First-principles data

With r2SCAN meta-GGA, we obtain for a neutral vacancy on the La sublattice (VLa) (16-fold site) in La₂Pd₅Zn₂ (P4/mmm) (36-atom host supercell, chemical potentials taken from the elemental phases) (remark: doubtful) a formation energy of 3.6 eV.

With r²SCAN+SOC, we obtain for neutral Cu on the Au site (CuAu) in PtAu₂Cu₄ (I4/mmm) (28-atom host supercell, chemical potentials taken from the elemental phases) (remark: doubtful: it includes the strain energy of another functional's geometry) a formation energy of 0.4 eV.

With HSE06 hybrid DFT, we obtain for a neutral vacancy on the Pd sublattice (VPd) in Mg₄Pd₃ (R3̄) (magnesium-rich, 28 atoms/cell) (remark: doubtful: it includes the strain energy of another functional's geometry) a formation energy of 0.1 eV.

With SCAN+rVV10, we obtain for a neutral Ta interstitial in Ti3Ta4NbC4 (P3m1) (48-atom cell, from the pure elements) (remark: doubtful: it includes the strain energy of another functional's geometry) a formation energy of 4.0 eV.

Calculations on a neutral Ti interstitial in Ti7Co3 (P63mc) (40-atom cell, Ti-rich) with HSE06 hybrid DFT (remark: doubtful: it includes the strain energy of another functional's geometry) yield a formation energy of 1.3 eV.

Calculations on a neutral Zn-on-Pt antisite (site 1 of 3) in Sr2Pt4Zn3Al (P-4m2) (40-atom cell, from the pure elements) with r2SCAN meta-GGA yield a formation energy of 1.4 eV.

With DFT (PBEsol), we obtain for neutral Ge on the Pd site (GePd) in IrPdGe₂ (Pmn2₁) (32-atom host supercell, chemical potentials taken from the elemental phases) a formation energy of 2.3 eV.

With r2SCAN meta-GGA, we obtain for a neutral F interstitial in MgCrF6 (P312) (24-atom cell, from the pure elements) a formation energy of 1.6 eV.

With optB88-vdW, we obtain for neutral Mg on the Al site (MgAl) in Mg₂Au₄AgAl (R3̄m) (32-atom host supercell, chemical potentials taken from the elemental phases) (remark: doubtful: it includes the strain energy of another functional's geometry) a formation energy of -0.3 eV.

Calculations on neutral Si on the Cu site (SiCu) (next to 2 Cu and 1 Si) in Ca₃Cu₄Si₂ (C2/m) (27-atom host supercell, chemical potentials taken from the elemental phases) with r2SCAN meta-GGA yield a formation energy of -1.0 eV.

Calculations on a neutral Ti vacancy (next to 12 Fe and 4 Ti) in Ti3Fe8Al (P3m1) (36-atom cell, from the pure elements) with DFT (PBEsol) yield a formation energy of 3.8 eV.

With SevenNet-0 (machine-learned potential), we obtain for a neutral vacancy on the O sublattice (VO) (site 3 of 5) in lutetium pyrosilicate (P2₁/m) (44-atom host supercell, chemical potentials taken from the elemental phases) a formation energy of 5.8 eV.

With r2SCAN meta-GGA, we obtain for a neutral Pd vacancy (site 1 of 5) in ZrPd12Bi3 (P4/mmm) (32-atom cell, from the pure elements) a formation energy of 2.1 eV.

Calculations on a neutral vacancy on the Pd sublattice (VPd) in Pd₂Ge (I4/mmm) (palladium-rich, 24 atoms/cell) with HSE06 hybrid DFT (remark: doubtful: it includes the strain energy of another functional's geometry) yield a formation energy of 1.8 eV.

With HSE06 hybrid DFT, we obtain for neutral Ge on the vanadium site (Ge_V) in SrGeV₂O₈ (P3̄) (36-atom host supercell, chemical potentials taken from the elemental phases) (remark: doubtful: it includes the strain energy of another functional's geometry) a formation energy of 5.4 eV.

With r2SCAN meta-GGA, we obtain for a neutral vacancy on the Au sublattice (VAu) (next to 3 Ag, 1 Au and 8 Pd) in Pd₄Au₂Ag (P1) (28-atom host supercell, chemical potentials taken from the elemental phases) a formation energy of 1.6 eV.